Calculated properties

crystal & symmetry & case & functional & result \\
\hline
AgPdSn$_{4}$ & P4/mmm & (101) face, 11.4 Å film & DFT-PBEsol & γ$_{surf}$ 0.60 J m-2 \\
Sr3Cu2O5 & Immm & F substituting for O (site 2 of 3), 1 in 25 & HISS & D(E) averaged from about 0.4 eV below to about 0.4 eV above E$_{F}$ 0.138 states/eV per atom \\